DFT results

| compound | space group | system | functional | remark | result |
|---|---|---|---|---|---|
| non-crystalline InGaZnO$_{4}$ | - | O atom (bonded to 2 Ga and 1 Zn; 3.15 Å from the defect) at interstitial H (charge -1; as H on metal; nearest metals Ga at 1.6 Å, Zn at 1.8 Å, Zn at 2.9 Å, Zn at 3.2 Å and Zn at 3.3 Å) | LAK on r2SCAN geometries | such values missed their lab check; a learned potential made the glass; the structure isn't a minimum in HSE06; usually not the lowest form at this charge | ¹⁷O QCC (C_Q) 4.68 MHz |
| bulk MgF2 | P42/mnm | etch reaction MgF2(s) + HNMe2(g) → MgF(NMe2)(g) + HF(g) | rev-vdW-DF2//r2SCAN+rVV10 | only r2SCAN+rVV10 has a lab check's verdict | overall ΔE per removed atom 5.22 eV |
| Si dangling bond (backed by two Si and one O) with Sb in place of the Si near the interface of HfO2 on Si(001) | - | 0.5 Å into the Si from interface 1, the upper (001) face of Si against HfO2 | HSE06 | one site in one model | spin-only total magnetic moment of the supercell, charge state -2 0.00 μ_B; Sb–Si bond length, the shortest bond of the Sb atom, in charge state -2 2.506 Å; intrinsic atomic orbital (IAO) partial charge of Sb in charge state -2 -0.28 e |
| Rh$_{2}$Si(011) | #62 | outer planes as cut: Si2/Si2/Rh2/Rh2 at depths of 0.0/1.0/1.1/2.1 Å, axes: 5.5 × 3.9 × 7.4 Å | RPBE//rev-vdW-DF2 | not checked against measurements | work function Φ 4.66 eV |